Formula; Symmetry; System; Method; Remark; Result
gas-phase EI fragmentation FeBr2(CO)4 + e⁻ → [FeBr(CO)4]⁺ + Br + 2e⁻; -; -; ωB97M-V//ωB97X-D3(BJ); "not checked against measurements; a ground state's spin is unsure"; thermochemical onset at 0 K 10.13 eV
amorphous In-Ga-Zn-O (In:Ga:Zn = 3:1:2); -; "In atom (bonded to 6 O; 3.46 Å from the defect) at an O vacancy holding one H (charge -1; as H on metal; the missing O was bonded to 3 In and 1 Zn; nearest metals Zn at 1.7 Å, In at 2.1 Å, In at 2.4 Å, In at 2.5 Å and In at 3.5 Å)"; r²SCAN; "not checked against measurements; a learned potential made the glass; it may ionize in a larger cell; metals trap two of the electrons, and in HSE06 such forms are almost never as stable as charge +1; without the cell's charged background, about 0.2 eV higher per unit of positive charge; with the core hole its sign may differ"; "initial-state contribution to the In 1s binding energy shift from the average over In atoms in the defect-free film -0.21 eV; initial-state ΔBE(In 1s) vs. the same atom without the defect -0.10 eV"
ruthenium; Fm-3m; Rh on Ru's site at the intrinsic stacking fault on (111); PBEsol on rescaled r2SCAN geometries (VASP); not checked against measurements; "E_seg at the site nearest the fault plane, negative for binding 0.201 eV; segregation energy at the lowest-energy site near the fault (negative = bound) -0.019 eV"
dissociative ionization of gaseous MoHCl2 by electron impact to give rearranged MoHCl⁺, neutral Cl and 2 outgoing electrons; -; -; B2GP-PLYP-D3(BJ)//ωB97X-D3(BJ); not checked against measurements; thermochemical onset at 0 K 12.05 eV